According to ωB97X-D3(BJ), the gas-phase silylation Ir(hfac)(CO)2 + SiH4 → Ir(SiH3)(CO)2 + Hhfac (Hhfac: hexafluoroacetylacetone (enol), hfac: hexafluoroacetylacetonate) has a d(Ir-O) for the reacting bond of reactant 1 of 2.05 Å, an Ir-O Mayer BO (reacting bond, reactant 1) of 0.88, a first reactant's Hirshfeld charge on iridium of 0.10 e, a length of the reacting H–Si bond in the second reactant of 1.48 Å and a H-Si Mayer BO (reacting bond, reactant 2) of 0.96.